Simulation summary

[B3LYP-D4/C-PCM] Ti(OH)3-NHTi(OH)3 + OH⁻ reaction in water (Ti–N cleavage, cluster model of an oxidized Ti nitride surface), hydrolytic pathway, 1 M etchant, 3 added explicit waters (remark: this method missed its lab check; the metal has fewer neighbors than in many solids, so may react far more easily than its film; the metal may hold too few waters; ωB97M-V's barriers on metals are below measured ones; forms with a further bridge, which can be much lower, were left out): free-energy increase ΔG at 25 °C between the two states identified by ωB97M-V as setting the barrier = 15.3 kJ/mol
[B3LYP-D4/C-PCM] aqueous oxidation of the Si-Si bond of SiH3-SiH3 (a cluster model of silicon) by H2O2 with H3O⁺, 3 extra explicit H2O, preassociated etchant at 1 mol/L, concerted oxidation (remark: this method missed its lab check): free-energy increase ΔG at 25 °C between the two states identified by ωB97M-V as setting the barrier = 118.3 kJ/mol
[B3LYP-D4/C-PCM] Si-O bond-breaking step in wet etching of SiO2 (modeled by the Si(OH)3-OSiH3 cluster) by liquid water, no further explicit waters, etchant at 1 mol/L, associative path (remark: this method missed its lab check): free-energy increase ΔG at 25 °C between the two states identified by ωB97M-V as setting the barrier = 155.0 kJ/mol
[B3LYP-D4/C-PCM] Ge–H bond-breaking reaction of Ge(SiH3)2F–H, a cluster model for SiGe, with HF2⁻(aq), direct mechanism with no adduct intermediate, 3 additional explicit waters, etchant concentration 1 mol/L (remark: this method missed its lab check; ωB97M-V's barriers for Ge and SiGe are far above those from measured etch rates): free-energy increase ΔG at 25 °C between the two states identified by ωB97M-V as setting the barrier = 131.5 kJ/mol
[B3LYP-D4/C-PCM] aqueous cleavage of the Ge-O bond of Ge(OH)3-OSiH3 (a cluster model of SiGe's oxide) by acetic acid, 3 additional explicit H₂O, etchant at 1 mol L⁻¹, associative reaction path (remark: this method missed its lab check): free-energy increase ΔG at 25 °C between the two states identified by ωB97M-V as setting the barrier = 53.1 kJ/mol
[B3LYP-D4/C-PCM] aqueous cleavage of the Si-N bond of Si(NH2)3-NH2 (a cluster model of silicon nitride) by water (helped by acetic acid), 3 additional explicit H₂O, etchant at 1 mol L⁻¹, associative reaction path (remark: this method missed its lab check; ωB97M-V's Si-N barriers are far below those from measured etch rates): free-energy increase ΔG at 25 °C between the two states identified by ωB97M-V as setting the barrier = 26.1 kJ/mol
[B3LYP-D4/C-PCM] attack of OH⁻, accompanied by N(CH3)4⁺, that cleaves the Si–O bond of Si(OH)3-OSi(OH)3 (a molecular model of SiO2) in water, 3 additional explicit water molecules, 1 M preassociated etchant, associative pathway (remark: this method missed its lab check): free-energy increase ΔG at 25 °C between the two states identified by ωB97M-V as setting the barrier = 71.3 kJ/mol
[B3LYP-D4/C-PCM] aqueous cleavage of the Ga-N bond of Ga(OH)2(H2O)-NHGa(OH)2(H2O) (a cluster model of GaN) by NH2OH (by its O), with 3 extra explicit water molecules and 1 M etchant, route where the new group first attaches to the metal (remark: this method missed its lab check; the metal has fewer neighbors than in many solids, so may react far more easily than its film; the metal may hold too few waters; ωB97M-V's barriers on metals are below measured ones; forms with a further bridge, which can be much lower, were left out): free-energy increase ΔG at 25 °C between the two states identified by ωB97M-V as setting the barrier = 73.4 kJ/mol
[B3LYP-D4/C-PCM] the aqueous cleavage of the In-O bond of In(OH)2(H2O)-OGa(OH)2(H2O) (a cluster model of an oxide of In, Ga, Zn or Sn, such as IGZO or ITO) by HF, 3 further explicit waters, etchant at 1 mol/L, a path on which the metal first binds the new group (remark: this method missed its lab check; the metal has fewer neighbors than in many solids, so may react far more easily than its film; the metal may hold too few waters; ωB97M-V's barriers on metals are below measured ones; forms with a further bridge, which can be much lower, were left out): free-energy increase ΔG at 25 °C between the two states identified by ωB97M-V as setting the barrier = 35.6 kJ/mol
[B3LYP-D4/C-PCM] Ti-O bond breaking by HF2⁻(aq) in TiO2 modeled as a Ti(OH)2F-OTi(OH)3 cluster, with 3 extra explicit water molecules and 1 M etchant, route where the new group first attaches to the metal (remark: this method missed its lab check; the metal has fewer neighbors than in many solids, so may react far more easily than its film; the metal may hold too few waters; ωB97M-V's barriers on metals are below measured ones; forms with a further bridge, which can be much lower, were left out): free-energy increase ΔG at 25 °C between the two states identified by ωB97M-V as setting the barrier = 55.0 kJ/mol
[B3LYP-D4/C-PCM] reaction in which H2O2 keeps its own O–O bond while splitting the Al–O bond of Al(OH)2(H2O)–OSi(OH)3 (a cluster model of aluminum silicate) in water, with 3 extra explicit water molecules and 1 M etchant, route where the new group first attaches to the metal (remark: this method missed its lab check; the metal has fewer neighbors than in many solids, so may react far more easily than its film; the metal may hold too few waters; ωB97M-V's barriers on metals are below measured ones; forms with a further bridge, which can be much lower, were left out): free-energy increase ΔG at 25 °C between the two states identified by ωB97M-V as setting the barrier = 69.3 kJ/mol
[B3LYP-D4/C-PCM] breaking of the Si–O bond in the SiO2 model compound Si(OSiH3)3-OH by HF combined with ethanoic acid under aqueous conditions, 3 additional explicit water molecules, 1 M preassociated etchant, associative pathway (remark: this method missed its lab check): free-energy increase ΔG at 25 °C between the two states identified by ωB97M-V as setting the barrier = 58.1 kJ/mol